Computed values

We ran HSE06-D3(BJ)//r2SCAN+rVV10 on the reaction Ga* + 3 F* + H2O(g) → Ga vacancy + GaF2(OH)(g) + HF(g) at a top Ga atom (originally bonded to 3 F and 2 O) on fluorinated β-Ga₂O₃(010) with 11.6×10¹⁴ F/cm² (in-plane supercell area: 1.37 nm2) (remark: r2SCAN+rVV10 missed its lab check on which materials etch; the surface is metastable, as it has a lower form) and found that its energy change of the overall reaction per etched atom is 4.50 eV.

We ran r2SCAN+rVV10 on the reaction Hf* + 4 F* + 2 SiH4(g) → Hf vacancy + HfH2F2(g) + 2 SiH3F(g) at a top Hf atom (originally bonded to 6 F) on (100) surface of HfF₄ (in-plane supercell area: 1.52 nm2) (remark: this method missed its lab check on which materials etch) and found that its energy change of the overall reaction per etched atom is 5.84 eV.

We ran RPBE//r2SCAN+rVV10 on the reaction Al* + 3 F* + SiBr4(g) → Al vacancy + AlF2Br(g) + SiFBr3(g) at a top Al atom (originally bonded to 3 O and 3 F) on fluorinated alpha-Al₂O₃(0001), 15.3 F/nm² (in-plane supercell area: 1.37 nm2) (remark: r2SCAN+rVV10 missed its lab check on which materials etch) and found that its energy change of the overall reaction per etched atom is 2.18 eV.

We ran RPBE//r2SCAN+rVV10 on the reaction Hf* + 4 F* + 2 H2(g) → Hf vacancy + HfH2F2(g) + 2 HF(g) at a top Hf atom (originally bonded to 5 F and 1 O) on amorphous HfO2 with 6.7 F per nm² (1.19 nm² cell) (remark: r2SCAN+rVV10 missed its lab check on which materials etch; one patch of a glass that a learned potential made; the surface is metastable, as it has a lower form) and found that its energy change of the overall reaction per etched atom is 5.68 eV.

We ran HSE06-D3(BJ)//r2SCAN+rVV10 on the reaction Al* + 3 F* + 2 SiCl4(g) → Al vacancy + AlFCl2(g) + 2 SiFCl3(g) at a top Al atom (originally bonded to 5 F) on α-AlF₃(011̄2) at the pentacoordinated surface site (in-plane supercell area: 1.92 nm2) (remark: r2SCAN+rVV10 missed its lab check on which materials etch) and found that its energy change of the overall reaction per etched atom is 4.67 eV.

When the etch reaction NiCl2(s) + 2 iPrOH(g) → Ni(OiPr)2(g) + 2 HCl(g) of NiCl₂ (bulk) in R-3m is calculated with rev-vdW-DF2//r2SCAN+rVV10 (remark: only r2SCAN+rVV10 has a lab check's verdict), the energy change of the overall reaction per etched atom is 3.08 eV.

We ran ωB97M-V//r2SCAN+rVV10 on the reaction Zr* + 4 F* + CO(g) → Zr vacancy + ZrF4(CO)(g) at a top Zr atom (originally bonded to 6 F) on β-ZrF4(100) (1.54 nm² cell) (remark: not checked against measurements) and found that its energy change of the overall reaction per etched atom is 3.19 eV.

We ran RPBE//r2SCAN+rVV10 on the reaction Hf* + 4 F* + 2 HCOOH(g) → Hf vacancy + HfF2(HCOO)2(g) + 2 HF(g) at a top Hf atom (originally bonded to 6 F) on amorphous HfF4 (1.39 nm² cell) (remark: r2SCAN+rVV10 missed its lab check on which materials etch; one site of one small amorphous model) and found that its energy change of the overall reaction per etched atom is 1.50 eV.

When the reaction Ga* + 3 F* + HCl(g) → Ga vacancy + GaF2Cl(g) + HF(g) at a top Ga atom (originally bonded to 6 F) on GaF3(01-12) at its sixfold site (2.01 nm² cell) is calculated with r2SCAN+rVV10 (remark: this method missed its lab check on which materials etch), the energy change of the overall reaction per etched atom is 4.25 eV.

When the etch reaction LaF3(s) + 2 Hhfac(g) → LaF(hfac)2(g) + 2 HF(g) of bulk LaF3 in P-3c1 is calculated with r2SCAN+rVV10, the energy change of the overall reaction per etched atom is 3.66 eV.